monoclinic Ga$_{2}$Al$_{3}$Sb$_{5}$ [Cm, monoclinic], -3% isotropic strain within the (001) plane / PBEsol+D3 / mean electron mass 0.15 m_e
Ba$_{3}$ICl$_{5}$, sheet / revPBE / mean electron mass 0.59 m_e
HfZrS$_{4}$, sheet, biaxially strained in plane by +3% / GGA-PBEsol (remark: doubtful) / mean electron mass 0.56 m_e
alpha-Zr$_{2}$N$_{2}$S, +2.4% isotropic strain within the (11$\bar{2}$0) plane / r²SCAN / mean electron mass 0.43 m_e
trigonal GeSiO$_{4}$ [P321, trigonal] / revTPSS / mean electron mass 0.57 m_e
double perovskite Cs2AgInF6 [Fm-3m], -1.5% uniaxial strain along [001] / GGA-PBE / mean electron mass 0.44 m_e
trigonal GeSi$_{4}$C$_{5}$ [P3m1, trigonal] / GFN1-xTB (tight binding) / mean electron mass 0.84 m_e
Mg3ZnS4 [C2/m], +2.4% biaxial strain in the (010) plane / GGA-PBEsol / mean electron mass 0.34 m_e
α-Cs$_{3}$Sb$_{2}$Cl$_{9}$ [P321, trigonal], (11$\bar{2}$0) in-plane biaxial strain of -2.25%, no out-of-plane cell relaxation / GGA-PBE / mean electron mass 0.98 m_e
rhombohedral ScGaIn$_{2}$O$_{6}$ [R3, rhombohedral], under +5.4% shear between [11$\bar{2}$0] and [0001] / GGA-PBEsol / mean electron mass 0.28 m_e
10H-ZnS, +1.6% isotropic strain within the (0001) plane / GGA-PBEsol / mean electron mass 0.16 m_e; vs measured: unstrained ZnS (hexagonal (C6v)): electron mass = 0.28 m_e (single crystal)
Ag3NaS2 [Ibam], on the lattice of Ag3CuS2 / GGA-PBEsol / mean electron mass 0.33 m_e
rock-salt RbBr [Fm-3m], -1.5% biaxial strain in the (110) plane / GGA-PBEsol / mean electron mass 0.36 m_e
monoclinic K$_{2}$Na$_{2}$H$_{4}$SeS$_{3}$ [Cm, monoclinic], under +2.25% shear between [100] and [010] / LAK / mean electron mass 0.38 m_e
K2NiF4-type Sr$_{2}$SnO$_{4}$ [I4/mmm, tetragonal], +1.2% isotropic strain within the (100) plane / GGA-PBE / mean electron mass 0.34 m_e
monoclinic Ag$_{3}$AsS$_{3}$ [C2/c, monoclinic], -3% [001] uniaxial strain / LDA / mean electron mass 0.43 m_e
trigonal InGaSe$_{2}$ [P3m1, trigonal], -1.5% [11$\bar{2}$0] uniaxial strain / r2SCAN+rVV10 / mean electron mass 0.12 m_e
orthorhombic ZnTiO$_{3}$ [Imma, orthorhombic] / GGA-PBEsol (remark: doubtful) / mean electron mass 0.83 m_e
AuAlCl2Br2 [Cm] / PBE+D3(BJ) / mean electron mass 0.25 m_e
trigonal HfSi$_{3}$C$_{4}$ [P3m1, trigonal] / GFN1-xTB (tight binding) (remark: doubtful) / mean electron mass 2.80 m_e
tetragonal K$_{2}$CdF$_{2}$Br$_{2}$ [P4/mmm, tetragonal] / LDA / mean electron mass 0.36 m_e
In2GaP3 [I-4m2], -2% biaxial strain in the (110) plane / WC / mean electron mass 0.08 m_e
SD-Li$_{2}$PNO$_{2}$, (010) in-plane biaxial strain of +3%, no out-of-plane cell relaxation / revPBE+D3(BJ) / mean electron mass 0.56 m_e
orthorhombic BaSi$_{6}$N$_{8}$ [Imm2, orthorhombic], +1% isotropic strain within the (100) plane / GLLB-SC / mean electron mass 1.09 m_e